At the DFT-PBEsol level, a nanosheet of Bi$_{2}$Te$_{3}$ (remark: doubtful) shows a hole conductivity effective mass (directional harmonic mean) of 0.517 m_e. At the DFT-PBEsol level, TaSiC2 (P3m1) (+2.25% biaxial strain in the (0001) plane) shows a D(E) averaged from about 0.2 eV below to about 0.2 eV above E$_{F}$ of 0.192 states/eV per atom. According to DFT-PBE, WN (P63/mmc) (+2.25% uniaxial strain along [1-100], other dimensions held) has an average nearest-neighbor distance of 2.186 Å, a distance from tungsten to the closest atom in its first coordination shell of 2.165 Å and a maximum first-shell bond length around tungsten of 2.253 Å. According to DFT-PBE, CoGe (P-3m1) has a D(E) averaged from about 0.2 eV below to about 0.2 eV above E$_{F}$ of 0.818 states/eV per atom, a spin polarization near the Fermi level of -44.37 % and a maximum local spin moment of 1.872 μB. According to PET-OMAD-S (machine-learned potential), Zn$_{2}$SeTe (No. 115) has a volume per atom of 25.1 Å³ per atom. According to DFT-PBE, CdHgSeTe (No. 156) (remark: without LO-TO splitting) has an ω$_{max}$(Γ) of 163 cm⁻¹. According to DFT-r2SCAN, ZrN (No. 225) (at the lattice parameters of TiN) has a bulk modulus B$_{0}$ of 650 GPa. Experiment gives unstrained ZrN (cubic rocksalt, Fm-3m) a bulk modulus of 249 GPa. At the LAK level, HfVTi$_{2}$O$_{8}$ (No. 35) (+1% (100) biaxial strain, out-of-plane dimension fixed) shows a maximum local spin moment of 0.980 μB. At the DFT-r2SCAN level, Rb$_{3}$Sb (No. 225) (at a pressure of 2 GPa) shows a hole conductivity effective mass (directional harmonic mean) of 0.885 m_e. According to MACE-MPA-0 (machine-learned potential), WRuIr$_{2}$O$_{8}$ (No. 65) has a softest optical mode frequency at q = 0 (negative if unstable) of 126.6 cm⁻¹. At the DFT-r2SCAN level, LaIrGe$_{3}$ (No. 107) (biaxially strained by +2% in the (001) plane) shows a D(E) averaged from about 0.2 eV below to about 0.2 eV above E$_{F}$ of 0.317 states/eV per atom, an elastic strain energy of 8.982 meV/atom and an average of the two in-plane principal stresses (tension taken as positive) of 3.587 GPa. According to DFT (LDA), Sb$_{2}$Te (No. 129) has a ΔE$_{f}$ of 0.18 eV atom⁻¹.